According to HSE12, the trigonal KCrS₂ (101̄0) surface (P3̄m1) (9.3-Å-thick slab) has a maximum local spin moment of 3.133 μ_B.

At the optB88-vdW level, the rhombohedral RbCrSe₂ (112̄0) surface (R3̄m) (7.6-Å-thick slab) shows a maximum local spin moment of 3.163 μ_B.

At the DFT-HSE06 level, the rhombohedral NiPtO₃ (112̄0) surface (R3̄) (10.3-Å-thick slab) (remark: not the ground state) shows a maximum local spin moment of 1.712 μ_B.

According to DFT-PBEsol, U2SiGeO8 (I-4) has a maximum local spin moment of 1.659 μ_B.